Task: estimate the LAK + Boltzmann transport with a constant mean free path result for LuNiB4 (Pbam, #55) (geometry optimized at the r²SCAN level, axis convention c < a < b) (remark: the same calculation in r2SCAN missed its lab check; the mean Hall coefficient's sign depends on the scattering that is assumed; so anisotropic that a polycrystal's value can lie far from the mean).
Answer: initial slope dρ_H/dB of the ordinary Hall resistivity for B ∥ a at 295 K (negative if electron-like) -3.38 ×10⁻¹⁰ m³/C, low-field Hall coefficient R0 for H ∥ b at T = 295 K -3.59 ×10⁻¹⁰ m³/C, ordinary Hall resistivity per unit field ρH/B at 295 K for weak B along c (negative for electron-like conduction) 3.32 ×10⁻¹⁰ m³/C and low-field ordinary Hall constant at 295 K, averaged over field directions (positive if hole-like) -1.22 ×10⁻¹⁰ m³/C